Simulation summary

formula  symmetry  case  functional  calculated E_P at the smallest direct gap [eV]
triclinic Ga8Ti8O27S  P1  gap: HSE06, wavelength: 589, thickness: 500  r²SCAN  0.08
monoclinic Ba3CaMgSi2N6  Cc  gap: HSE06, wavelength: 589, thickness: 500  r²SCAN  0.00